Calculated properties

Crystal, Space group, System, Functional, Remark, Result
IrCuAl, P3m1, under an applied pressure of 9 GPa, MACE-MPA-0 (machine-learned potential), without LO-TO splitting, highest zone-center phonon 355 cm-1
Cs2Mg3N2Se, P6/mmm, -, MACE-MPA-0 (machine-learned potential), -, volume 34.1 Å³/atom
Ni2Ag3Cu2Ga, Pmmm, -, PET-OMat-S (machine-learned potential), -, bulk modulus 124 GPa
Bi2FeAlO6, P4/mmm, -, DFT-PBE, -, formation energy -1.52 eV/atom
ZrTa6C7, R-3m, under an applied pressure of 16 GPa, DFT-PBEsol, -, density of states within about 0.4 eV of the Fermi level 0.283 states/eV per atom
SiGe3, P-6m2, -, DFT-PBEsol, -, lowest optical phonon at the zone centre (negative if imaginary) 49.21 cm⁻¹
CoCuSi2, Pmn21, -, PET-OMat-S (machine-learned potential), doubtful: it relaxed to a cell whose proportions differ from the given one's by over 8%, formation energy -0.19 eV/atom
Mg4Se3Te, Cm, under biaxial strain of +3% in the (001) plane, DFT-PBEsol, -, lattice constant a 16.20 Å; lattice constant b 4.438 Å; lattice constant c 7.297 Å; density 3.367 g/cm³; mean distance to the nearest neighbour 2.614 Å; shortest distance from Mg to its first shell of neighbours 2.588 Å
WRuP2Br2, P-6m2, -, DFT-PBE, doubtful: it includes the strain energy of another functional's geometry, formation energy 0.27 eV/atom
YScSi2O7, C2, under biaxial strain of +0.8% in the (100) plane, PET-OMAD-S (machine-learned potential), -, "energy relative to the unstrained cell 0.959 meV/atom; mean in-plane stress, positive in tension 1.561 GPa"
BaSrHfSnO6, P4/nmm, -, DFT-PBEsol, -, calculated band gap 2.56 eV
indium monoselenide, -, "2D form, -2% in-plane biaxial strain", PET-OMat-S (machine-learned potential), without LO-TO splitting, highest zone-center phonon 222 cm-1